{"formula": "amorphous In-Ga oxide (In:Ga = 1:1)", "case": "In atom (neighbours O at 2.05, 2.06 and 2.08 Å; nearest metal In at 3.19 Å; 1.56 Å from the defect) with the most spin in its sphere at an O vacancy with one H 3.4 Å away (charge 0; as H on metal; the missing O was bonded to 3 In and 1 Ga; the metals nearest to the vacant site are In at 1.6 Å, Ga at 2.2 Å, In at 2.3 Å, In at 3.3 Å and Ga at 3.6 Å)", "xc": "r²SCAN", "remark": "a learned potential made the glass; this form is never the stable one in HSE06", "s contribution to the local spin moment in the PAW sphere [electrons]": 0.107, "np↑ − np↓ within the atomic PAW sphere [electrons]": 0.094, "local d spin magnetization in the PAW sphere [electrons]": 0.006}